First-principles data

intermetallic V2FeCu5 (P-4m2) was studied in DFT (LDA) (remark: doubtful: it includes the strain energy of another functional's geometry), where its enthalpy of formation equals 0.14 eV atom⁻¹. Within DFT-PBEsol, intermetallic Ni2RhAl3 (P3m1) is found to have a softest optical mode frequency at q = 0 (negative if unstable) of 77.26 cm⁻¹. CoPt5Zn4 (P4/mmm) was studied in DFT (LDA), where its electronic density of states near the Fermi level (within about 0.2 eV) equals 0.467 states/eV per atom, its spin polarization near the Fermi level equals -43.28 % and its maximum local spin moment equals 1.857 μ_B. C4H12F4O2Te2Ge2 (P-1) (at 4.5 GPa) was studied in rVV10, where its average volume per atom equals 10.0 A^3/atom. Within DFT-r2SCAN, the francium copper silver arsenide Fr3CuAg2As2 (C2/m) is found to have an enthalpy of formation of -0.37 eV atom⁻¹. intermetallic LaZr2Sn (Cmcm) was studied in DFT-HSE06, where its enthalpy of formation equals -0.54 eV atom⁻¹. Mg3CdZnSeTe4 (Cm) was studied in evGW0@r2SCAN, where its theoretical electronic band gap equals 2.77 eV. Within TASK, the mercury zinc sulfide HgZn3S4 (P3m1) (ε_biax = +2% in the (0001) plane) is found to have a directionally averaged hole effective mass (harmonic mean) of 0.584 m₀.